Calculated properties

[PBEsol + a Boltzmann size-effect model] Cu (Fm-3m), averaged over orientations, single crystal with fully diffuse surfaces: 295 K resistivity of a 5 nm-thick film = 6.97 μΩ-cm, 295 K resistivity of a 10 nm-thick film = 4.53 μΩ-cm, 295 K resistivity of a 20 nm-thick film = 3.15 μΩ-cm, 295 K resistivity of a 50 nm-thick film = 2.23 μΩ-cm
[PBEsol + a Boltzmann size-effect model] D022 tantalum trialuminide, D0_22 structure, orientation-averaged, single crystal, diffuse surface scattering (p = 0) (remark: not checked against measurements; its bulk resistivity comes from a calculation that missed its lab check): 295 K resistivity of a 5 nm-thick film = 77.1 μΩ-cm, 295 K resistivity of a 10 nm-thick film = 52.9 μΩ-cm, 295 K resistivity of a 20 nm-thick film = 39.1 μΩ-cm, 295 K resistivity of a 50 nm-thick film = 29.6 μΩ-cm
[r²SCAN + a Boltzmann size-effect model] Ca₂MgPt₂ intermetallic (Immm, No. 71), (111)-oriented single crystal, current direction [1-10], completely diffuse boundary scattering at the surfaces (remark: not checked against measurements; its bulk resistivity comes from a calculation that missed its lab check): 295 K resistivity of a 5 nm-thick film = 24.0 μΩ-cm, 295 K resistivity of a 10 nm-thick film = 16.5 μΩ-cm, 295 K resistivity of a 20 nm-thick film = 12.4 μΩ-cm
[r²SCAN + a Boltzmann size-effect model] OsSi (Pm-3m), (110) top surface, current along [001], single crystal with fully diffuse surfaces (remark: not checked against measurements; its bulk resistivity comes from a calculation that missed its lab check): 295 K resistivity of a 5 nm-thick film = 13.7 μΩ-cm, 295 K resistivity of a 10 nm-thick film = 9.49 μΩ-cm, 295 K resistivity of a 20 nm-thick film = 7.09 μΩ-cm
[r²SCAN + a Boltzmann size-effect model] LiRhIn₂ intermetallic (Fm-3m, No. 225), monocrystalline with (111) top facet, current flow in the plane of that facet and normal to [10-1], zero surface specularity (remark: not checked against measurements; its bulk resistivity comes from a calculation that missed its lab check): 295 K resistivity of a 5 nm-thick film = 18.5 μΩ-cm, 295 K resistivity of a 10 nm-thick film = 13.4 μΩ-cm, 295 K resistivity of a 20 nm-thick film = 10.8 μΩ-cm
[r²SCAN + a Boltzmann size-effect model] NiAs-type PbPt, monocrystalline with (11-20) top facet, current flow in the plane of that facet and normal to [0001], zero surface specularity (remark: not checked against measurements; its bulk resistivity comes from a calculation that missed its lab check): 295 K resistivity of a 5 nm-thick film = 22.7 μΩ-cm, 295 K resistivity of a 10 nm-thick film = 18.2 μΩ-cm, 295 K resistivity of a 20 nm-thick film = 15.9 μΩ-cm
[r²SCAN + a Boltzmann size-effect model] δ-Ni2Al3 (P-3m1), (0001) top surface, current along [11-20], single crystal with fully diffuse surfaces (remark: not checked against measurements; its bulk resistivity comes from a calculation that missed its lab check): 295 K resistivity of a 5 nm-thick film = 13.4 μΩ-cm, 295 K resistivity of a 10 nm-thick film = 9.17 μΩ-cm, 295 K resistivity of a 20 nm-thick film = 6.80 μΩ-cm
[r²SCAN + a Boltzmann size-effect model] TiRh₃ intermetallic (Pm-3m, No. 221), monocrystalline with (110) top facet, current flow in the plane of that facet and normal to [001], zero surface specularity (remark: not checked against measurements; its bulk resistivity comes from a calculation that missed its lab check): 295 K resistivity of a 5 nm-thick film = 19.0 μΩ-cm, 295 K resistivity of a 10 nm-thick film = 15.6 μΩ-cm, 295 K resistivity of a 20 nm-thick film = 13.7 μΩ-cm
[r²SCAN+SOC + a Boltzmann size-effect model] β-PdZn (P4/mmm, No. 123), monocrystalline, zero surface specularity, mean over crystallographic orientations (remark: not checked against measurements; its bulk resistivity comes from a calculation that missed its lab check): 295 K resistivity of a 5 nm-thick film = 15.4 μΩ-cm, 295 K resistivity of a 10 nm-thick film = 10.2 μΩ-cm, 295 K resistivity of a 20 nm-thick film = 7.25 μΩ-cm, 295 K resistivity of a 50 nm-thick film = 5.36 μΩ-cm
[PBEsol + a Boltzmann size-effect model] α-titanium, (11-20)-oriented single crystal, current direction [0001], completely diffuse boundary scattering at the surfaces (remark: the lattice has imaginary phonons at 295 K in one or more functionals): 295 K resistivity of a 5 nm-thick film = 59.6 μΩ-cm, 295 K resistivity of a 10 nm-thick film = 53.1 μΩ-cm, 295 K resistivity of a 20 nm-thick film = 50.1 μΩ-cm
[PBEsol + a Boltzmann size-effect model] scandium nickel silicide ScNi₂Si₂ (I4/mmm, No. 139), monocrystalline, zero surface specularity, mean over crystallographic orientations (remark: not checked against measurements; its bulk resistivity comes from a calculation that missed its lab check): 295 K resistivity of a 5 nm-thick film = 26.5 μΩ-cm, 295 K resistivity of a 10 nm-thick film = 21.5 μΩ-cm, 295 K resistivity of a 20 nm-thick film = 19.0 μΩ-cm, 295 K resistivity of a 50 nm-thick film = 17.5 μΩ-cm
[r²SCAN + a Boltzmann size-effect model] alpha-ThSi2-type lanthanum disilicide, monocrystalline with (001) top facet, current flow in the plane of that facet and normal to [100], zero surface specularity (remark: not checked against measurements; its bulk resistivity comes from a calculation that missed its lab check): 295 K resistivity of a 5 nm-thick film = 33.8 μΩ-cm, 295 K resistivity of a 10 nm-thick film = 28.1 μΩ-cm, 295 K resistivity of a 20 nm-thick film = 25.0 μΩ-cm
[r²SCAN + a Boltzmann size-effect model] Al₂NiSc intermetallic (Cmcm, No. 63), (100)-oriented single crystal, current direction [001], completely diffuse boundary scattering at the surfaces (remark: not checked against measurements; its bulk resistivity comes from a calculation that missed its lab check): 295 K resistivity of a 5 nm-thick film = 55.3 μΩ-cm, 295 K resistivity of a 10 nm-thick film = 41.1 μΩ-cm, 295 K resistivity of a 20 nm-thick film = 33.0 μΩ-cm
[RPBE + a Boltzmann size-effect model] NiAs-type CuSn (P6₃/mmc, No. 194), monocrystalline, zero surface specularity, mean over crystallographic orientations (remark: not checked against measurements; its bulk resistivity comes from a calculation that missed its lab check): 295 K resistivity of a 5 nm-thick film = 15.7 μΩ-cm, 295 K resistivity of a 10 nm-thick film = 11.6 μΩ-cm, 295 K resistivity of a 20 nm-thick film = 9.29 μΩ-cm, 295 K resistivity of a 50 nm-thick film = 7.91 μΩ-cm
[r²SCAN + a Boltzmann size-effect model] W2CoB2 (Immm), (010) top surface, current along [100], single crystal with fully diffuse surfaces (remark: not checked against measurements; its bulk resistivity comes from a calculation that missed its lab check): 295 K resistivity of a 5 nm-thick film = 30.3 μΩ-cm, 295 K resistivity of a 10 nm-thick film = 24.1 μΩ-cm, 295 K resistivity of a 20 nm-thick film = 20.9 μΩ-cm
[r²SCAN + a Boltzmann size-effect model] Li₂PtGa intermetallic (F-43m, No. 216), (001)-oriented single crystal, current direction [110], completely diffuse boundary scattering at the surfaces (remark: not checked against measurements; its bulk resistivity comes from a calculation that missed its lab check): 295 K resistivity of a 5 nm-thick film = 18.6 μΩ-cm, 295 K resistivity of a 10 nm-thick film = 13.7 μΩ-cm, 295 K resistivity of a 20 nm-thick film = 11.0 μΩ-cm
[r²SCAN + a Boltzmann size-effect model] MgAu₂Ga intermetallic (P6₃/mmc, No. 194), monocrystalline with (10-11) top facet, current flow in the plane of that facet and normal to [-12-10], zero surface specularity (remark: not checked against measurements; its bulk resistivity comes from a calculation that missed its lab check): 295 K resistivity of a 5 nm-thick film = 45.5 μΩ-cm, 295 K resistivity of a 10 nm-thick film = 31.8 μΩ-cm, 295 K resistivity of a 20 nm-thick film = 24.4 μΩ-cm
[r²SCAN + a Boltzmann size-effect model] half-Heusler MgNiSb, monocrystalline with (111) top facet, current flow in the plane of that facet and normal to [10-1], zero surface specularity (remark: not checked against measurements; its bulk resistivity comes from a calculation that missed its lab check): 295 K resistivity of a 5 nm-thick film = 20.9 μΩ-cm, 295 K resistivity of a 10 nm-thick film = 14.6 μΩ-cm, 295 K resistivity of a 20 nm-thick film = 11.3 μΩ-cm
[r²SCAN + a Boltzmann size-effect model] RuSb (Pnma), (011) top surface, current in that plane and perpendicular to [100], single crystal with fully diffuse surfaces (remark: not checked against measurements; its bulk resistivity comes from a calculation that missed its lab check): 295 K resistivity of a 5 nm-thick film = 79.2 μΩ-cm, 295 K resistivity of a 10 nm-thick film = 70.4 μΩ-cm, 295 K resistivity of a 20 nm-thick film = 66.3 μΩ-cm
[r²SCAN + a Boltzmann size-effect model] Li2AgIn (F-43m), (110) top surface, current along [1-10], single crystal with fully diffuse surfaces (remark: not checked against measurements; its bulk resistivity comes from a calculation that missed its lab check): 295 K resistivity of a 5 nm-thick film = 14.9 μΩ-cm, 295 K resistivity of a 10 nm-thick film = 11.7 μΩ-cm, 295 K resistivity of a 20 nm-thick film = 9.77 μΩ-cm
[r²SCAN + a Boltzmann size-effect model] lanthanum osmium silicide LaOs₂Si₂ (I4/mmm, No. 139), monocrystalline, zero surface specularity, mean over crystallographic orientations (remark: not checked against measurements; its bulk resistivity comes from a calculation that missed its lab check): 295 K resistivity of a 5 nm-thick film = 40.4 μΩ-cm, 295 K resistivity of a 10 nm-thick film = 31.1 μΩ-cm, 295 K resistivity of a 20 nm-thick film = 26.1 μΩ-cm, 295 K resistivity of a 50 nm-thick film = 23.3 μΩ-cm
[r²SCAN + a Boltzmann size-effect model] Heusler Ga₂LiRh, monocrystalline with (110) top facet, current flow in the plane of that facet and normal to [1-10], zero surface specularity (remark: not checked against measurements; its bulk resistivity comes from a calculation that missed its lab check): 295 K resistivity of a 5 nm-thick film = 24.1 μΩ-cm, 295 K resistivity of a 10 nm-thick film = 20.4 μΩ-cm, 295 K resistivity of a 20 nm-thick film = 18.4 μΩ-cm
[PBEsol + a Boltzmann size-effect model] CaCu5-type Cu₅La (P6/mmm, No. 191), monocrystalline, zero surface specularity, mean over crystallographic orientations (remark: not checked against measurements; its bulk resistivity comes from a calculation that missed its lab check; the phonons aren't converged): 295 K resistivity of a 5 nm-thick film = 37.7 μΩ-cm, 295 K resistivity of a 10 nm-thick film = 31.4 μΩ-cm, 295 K resistivity of a 20 nm-thick film = 28.2 μΩ-cm, 295 K resistivity of a 50 nm-thick film = 26.4 μΩ-cm
[RPBE + a Boltzmann size-effect model] LiIr intermetallic (P-6m2, No. 187), monocrystalline, zero surface specularity, mean over crystallographic orientations (remark: not checked against measurements; its bulk resistivity comes from a calculation that missed its lab check): 295 K resistivity of a 5 nm-thick film = 892 μΩ-cm, 295 K resistivity of a 10 nm-thick film = 649 μΩ-cm, 295 K resistivity of a 20 nm-thick film = 521 μΩ-cm, 295 K resistivity of a 50 nm-thick film = 447 μΩ-cm
[RPBE + a Boltzmann size-effect model] strontium copper silicide SrCu₂Si₂ (I4/mmm, No. 139), monocrystalline, zero surface specularity, mean over crystallographic orientations (remark: not checked against measurements; its bulk resistivity comes from a calculation that missed its lab check): 295 K resistivity of a 5 nm-thick film = 23.1 μΩ-cm, 295 K resistivity of a 10 nm-thick film = 17.2 μΩ-cm, 295 K resistivity of a 20 nm-thick film = 13.9 μΩ-cm, 295 K resistivity of a 50 nm-thick film = 12.0 μΩ-cm
[r²SCAN + a Boltzmann size-effect model] bcc magnesium, (111)-oriented single crystal, current direction [10-1], completely diffuse boundary scattering at the surfaces (remark: the phonons aren't converged; the lattice has imaginary phonons at 295 K in one or more functionals): 295 K resistivity of a 5 nm-thick film = 14.2 μΩ-cm, 295 K resistivity of a 10 nm-thick film = 10.4 μΩ-cm, 295 K resistivity of a 20 nm-thick film = 8.22 μΩ-cm
[r²SCAN + a Boltzmann size-effect model] hafnium cobalt silicide HfCo₂Si₂ (I4/mmm, No. 139), monocrystalline with (100) top facet, current flow in the plane of that facet and normal to [010], zero surface specularity (remark: not checked against measurements; its bulk resistivity comes from a calculation that missed its lab check): 295 K resistivity of a 5 nm-thick film = 14.1 μΩ-cm, 295 K resistivity of a 10 nm-thick film = 10.9 μΩ-cm, 295 K resistivity of a 20 nm-thick film = 9.13 μΩ-cm
[r²SCAN + a Boltzmann size-effect model] VIr₃ intermetallic (Pm-3m, No. 221), (110)-oriented single crystal, current direction [001], completely diffuse boundary scattering at the surfaces (remark: not checked against measurements; its bulk resistivity comes from a calculation that missed its lab check): 295 K resistivity of a 5 nm-thick film = 20.6 μΩ-cm, 295 K resistivity of a 10 nm-thick film = 16.0 μΩ-cm, 295 K resistivity of a 20 nm-thick film = 13.4 μΩ-cm
[r²SCAN + a Boltzmann size-effect model] Heusler Ag₂InLi (Fm-3m, No. 225), (110)-oriented single crystal, current direction [1-10], completely diffuse boundary scattering at the surfaces (remark: not checked against measurements; its bulk resistivity comes from a calculation that missed its lab check): 295 K resistivity of a 5 nm-thick film = 13.7 μΩ-cm, 295 K resistivity of a 10 nm-thick film = 10.7 μΩ-cm, 295 K resistivity of a 20 nm-thick film = 9.00 μΩ-cm
[r²SCAN + a Boltzmann size-effect model] RhB (P63/mmc), (10-10) top surface, current in that plane and perpendicular to [-12-10], single crystal with fully diffuse surfaces (remark: not checked against measurements; its bulk resistivity comes from a calculation that missed its lab check): 295 K resistivity of a 5 nm-thick film = 14.0 μΩ-cm, 295 K resistivity of a 10 nm-thick film = 10.2 μΩ-cm, 295 K resistivity of a 20 nm-thick film = 8.05 μΩ-cm
[r²SCAN+SOC + a Boltzmann size-effect model] zirconium monophosphide (ZrP) (Fm-3m, No. 225), monocrystalline, zero surface specularity, mean over crystallographic orientations (remark: not checked against measurements; its bulk resistivity comes from a calculation that missed its lab check): 295 K resistivity of a 5 nm-thick film = 37.3 μΩ-cm, 295 K resistivity of a 10 nm-thick film = 32.3 μΩ-cm, 295 K resistivity of a 20 nm-thick film = 29.9 μΩ-cm, 295 K resistivity of a 50 nm-thick film = 28.6 μΩ-cm
[r²SCAN + a Boltzmann size-effect model] L12 NbRu₃, monocrystalline with (001) top facet, current flow in the plane of that facet and normal to [100], zero surface specularity (remark: not checked against measurements; its bulk resistivity comes from a calculation that missed its lab check): 295 K resistivity of a 5 nm-thick film = 18.3 μΩ-cm, 295 K resistivity of a 10 nm-thick film = 15.6 μΩ-cm, 295 K resistivity of a 20 nm-thick film = 14.1 μΩ-cm